Simulation summary

Compound  Theory  d_min(adatom–H) at the saddle point of the lowest-energy hopping path [Å]  Height above the topmost atom of the clean surface at the saddle point of the lowest-barrier hop [Å]  Bader charge at the transition state of the lowest-barrier hop [e]  Absolute value of the Hirshfeld-projected spin moment on the adatom, easiest-hop TS [μ_B]
one Zn adatom on H/Ge(100)-(2×1) with H–Ge–Ge–H dimers  r2SCAN+rVV10  2.59  1.32  0.04  0.00